## LaCuHf2N4 [Cmcm], Y substituting for La, 1 in 6
r2SCAN+D3(BJ)-ATM results
substitutional energy: -0.01 eV

## La2AsSe [I41/amd, #141], Sn dopant on an As site (SnAs), 1 in every 8 substituted
HSE06 results
substitutional energy: 2.02 eV

## Ti2NbSn [P4/mmm, #123], Mo dopant on a Ti site (MoTi), 1 in every 16 substituted
OFR2 results
remark: doubtful: it includes the strain energy of another functional's geometry
substitutional energy: 0.52 eV

## ScSe2, Y dopant on a Sc site (YSc) in a sheet, 1 in every 12 substituted
r2SCAN+D3(BJ) results
remark: doubtful: it includes the strain energy of another functional's geometry
substitutional energy: -0.39 eV

## Sc3InS6 [R3, #146], As dopant on a S site (AsS) (site 2 of 2), 1 in every 24 substituted
r2SCAN+D3(BJ) results
remark: doubtful: it includes the strain energy of another functional's geometry
substitutional energy: 2.82 eV

## BaLaF5 [C2/c, #15], Y dopant on a Ba site (YBa), 1 in every 6 substituted
PBEsol results
substitutional energy: 2.72 eV

## SrLaCu2As2 [P-3m1, #164], Ta dopant on a Sr site (TaSr), 1 in every 4 substituted
PET-OMat-S (machine-learned potential) results
substitutional energy: 4.10 eV

## Ga2AlAsSb2 [Pm, #6], Mg dopant on a Ga site (MgGa) (site 1 of 4), 1 in every 8 substituted
LDA results
remark: doubtful: it includes the strain energy of another functional's geometry
substitutional energy: 0.57 eV

## Nb3S [C2, #5], Se dopant on a S site (SeS), 1 in every 8 substituted
PBEsol results
substitutional energy: 1.05 eV

## Ga2Al3N3P2 [R3m], Si substituting for P (next to 1 Al and 3 Ga), 1 in 8
MS-PBEl results
remark: doubtful: it includes the strain energy of another functional's geometry
substitutional energy: 1.71 eV

## AgZn2AlO4 [I-42m, #121], Ge dopant on an Al site (GeAl), 1 in every 4 substituted
PBEsol results
substitutional energy: 3.36 eV

## 15R-SiC, S dopant on a C site (SC) (site 2 of 5), 1 in every 35 substituted
r2SCAN results
substitutional energy: 4.24 eV

## Sn4S6SeTe [Cm, #8], In dopant on a Sn site (InSn) (next to 5 S and 1 Te), 1 in every 8 substituted
MACE-MPA-0 (machine-learned potential) results
substitutional energy: -0.03 eV

## stibnite Sb2S3 [Pnma, #62], Ta dopant on a Sb site (TaSb) (5-fold site), 1 in every 16 substituted
r2SCAN results
remark: doubtful: it includes the strain energy of another functional's geometry
substitutional energy: -0.39 eV

## Fe3Ge [Fm-3m, #225], Cd dopant on a Fe site (CdFe) (next to 8 Fe), 1 in every 24 substituted
r2SCAN results
remark: doubtful: it includes the strain energy of another functional's geometry
substitutional energy: 2.61 eV

## α-Ta2C, Cd dopant on a Ta site (CdTa), 1 in every 18 substituted
r2SCAN results
substitutional energy: 3.76 eV